* CH2CH2I adsorbed on Ir(111) precovered with 2.9 CH2CHCH2 per nm², 1.03 nm² cell: rev-vdW-DF2 (remark: this method missed its lab check on clean surfaces; the layer rearranges into a higher form than its reference, and a lower one may exist) formation energy relative to CH₄(g), HI(g) and H₂(g) 0.95 eV, adsorption energy difference from the bare surface (positive if weaker) 0.54 eV
* shorted metal-ferroelectric-metal structure of Pca2_1 Hf₀.₅Zr₀.₅O₂(111) with Ru(0001) as top and bottom electrodes, 6 cation planes thick, ordered alloy, hcp Ru strained to fit the film, abrupt single-domain model, polarization counted from cubic fluorite, with Ge in place of all the outermost cations at its top interface: PBEsol on r2SCAN+rVV10 geometries (remark: not checked against measurements) ΦBn(P↑) − ΦBn(P↓), averaged over both interfaces -0.17 eV, [E(P↑) − E(P↓)]/A -0.40 J/m²